First-principles data

hafnium zirconium oxide (HfZrO4) (Pc), Si_Hf center, polar orthorhombic phase, Hf and Zr in alternate (001) planes, charge -1, C1 symmetry by HSE06 at r2SCAN's lattice → mean Si–O distance (defect Si to 3 O neighbours) 1.683 Å
HfO2 (Pca21), Si on Hf's site next to interstitial O, charge +2, at a 3-fold site of O, C1 symmetry by RPBE at r2SCAN's lattice → mean Si–O distance (defect Si to 3 O neighbours) 1.685 Å, d(O–O), 2nd shortest at the defect 1.510 Å, length of the defect's shortest O-O bond 1.473 Å